Simulation summary

Q: What does r2SCAN give for ordered Mg0.8Zn0.2Ag in P4/mmm?
A: The elastic stiffness constant C11 is 93.3 GPa, the elastic stiffness constant C12 is 67.8 GPa, the elastic stiffness constant C13 is 67.9 GPa, the elastic stiffness constant C33 is 91.4 GPa, the elastic stiffness constant C44 is 56.0 GPa and the elastic stiffness constant C66 is 56.8 GPa.

Q: What does r2SCAN give for Ca2NbN3 in C2/c?
A: The elastic stiffness constant C44 is 35.1 GPa, the elastic stiffness constant C55 is 88.9 GPa, the elastic stiffness constant C66 is 85.6 GPa, the elastic stiffness constant C15 is -6.9 GPa, the elastic stiffness constant C25 is 24.2 GPa and the elastic stiffness constant C35 is -31.8 GPa.

Q: What does r2SCAN give for AgCu2F6 in P2_1/c?
A: The elastic stiffness constant C46 is -14.1 GPa.

Q: What does r2SCAN give for BaPd3Ga2 in P6/mmm?
A: The elastic stiffness constant C11 is 148 GPa, the elastic stiffness constant C12 is 61.5 GPa, the elastic stiffness constant C13 is 79.7 GPa, the elastic stiffness constant C33 is 190 GPa and the elastic stiffness constant C44 is 42.3 GPa.